DFT results

r2SCAN+rVV10 gives C10H8HgI2N2S2 (C2/c, no. 15) a VB1–VB2 splitting of 0.00 eV. r2SCAN+rVV10 predicts that cesium gold bromide (Cs2AuBr) (P4/mmm, no. 123) has a VB1–VB2 splitting of 1.33 eV. r2SCAN+rVV10 predicts that C14H15NO7 (P21) has a VB1–VB2 splitting of 0.00 eV. r2SCAN+rVV10 gives lanthanum palladium antimonide (LaPdSb) (F-43m, no. 216) a VB1–VB2 splitting of 0.00 eV. r2SCAN+rVV10 gives francium lanthanum sulfide (FrLaS2) (P6_3/mmc, no. 194) a VB1–VB2 splitting of 0.00 eV. r2SCAN+rVV10 predicts that yttrium sesquiselenide (P2_1/m, no. 11) has a VB1–VB2 splitting of 0.09 eV. r2SCAN+rVV10 predicts that RbLiHgSe2 (I-4m2) has a VB1–VB2 splitting of 0.07 eV. r2SCAN+rVV10 predicts that C13H10Br2N2 (C2/c) has a VB1–VB2 splitting of 0.00 eV. r2SCAN+rVV10 gives TlMgInCl6 (P-31c) a VB1–VB2 splitting of 0.54 eV. r2SCAN gives ZnKSeF (P6_3mc, no. 186) a VB1–VB2 splitting of 0.00 eV. r2SCAN gives sodium monophosphide (P2_12_12_1, no. 19) a VB1–VB2 splitting of 0.37 eV. r2SCAN+rVV10 predicts that cesium magnesium scandium selenide (CsMgScSe3) (P2_1/m, no. 11) has a VB1–VB2 splitting of 0.15 eV. r2SCAN gives barium strontium tungsten oxide (Ba2SrWO6) (R-3, no. 148) a VB1–VB2 splitting of 0.06 eV. r2SCAN gives K2NaN3H6 (P4_2/m, no. 84) a VB1–VB2 splitting of 0.00 eV. r2SCAN+rVV10 predicts that lead(II) iodide (P6_3mc, no. 186) has a VB1–VB2 splitting of 0.00 eV. r2SCAN predicts that Ra4ScWReO12 (R3m) has a VB1–VB2 splitting of 0.00 eV. r2SCAN gives Ca3NF3 (Pm-3m, no. 221) a VB1–VB2 splitting of 0.00 eV. r2SCAN+rVV10 predicts that rubidium mercury iridium chloride (RbHgIrCl6) (P312, no. 149) has a VB1–VB2 splitting of 0.01 eV. r2SCAN+rVV10 predicts that C21H17AsO (P2_1, no. 4) has a VB1–VB2 splitting of 0.00 eV. r2SCAN gives SrSiTeO6 (P312, no. 149) a VB1–VB2 splitting of 0.03 eV. r2SCAN+rVV10 gives C18H8F6N2 (P21/c) a VB1–VB2 splitting of 0.00 eV. r2SCAN+rVV10 gives Cs3Hg2Cl2F5 (I4/mmm) a VB1–VB2 splitting of 0.31 eV. r2SCAN+rVV10 gives Na2Mg2BiAs (P4mm) a VB1–VB2 splitting of 0.00 eV. r2SCAN predicts that SrGe2O3S2 (P2_1/c, no. 14) has a VB1–VB2 splitting of 0.00 eV.